DFT results

DFT-LDA predicts that C$_{5}$H$_{5}$NO$_{3}$ (Pnma) (at 4 GPa) has a theoretical energy band gap of 3.49 eV.